First-principles data

crystal & system & method & normal stress σ at a strain of 0% [GPa] & normal stress σ at a strain of 3% [GPa] & normal stress σ at a strain of 6% [GPa] & normal stress σ at a strain of 9% [GPa] & normal stress σ at a strain of 12% [GPa] & normal stress σ at a strain of 15% [GPa] \\
\hline
substitutional gold impurity at the Σ5 (210)[001] symmetric tilt grain boundary in face-centered cubic copper & one Au atom per 0.14 nm² of boundary, pulled along its normal at 0 K with the lateral lattice held, 30-site bicrystal 3.6 Å across at its narrowest with boundaries 12 Å apart, strain counted from the clean bicrystal's length, tension positive & RPBE & -3.8 & 1.0 & 5.0 & 8.0 & 10.4 & 12.4 \\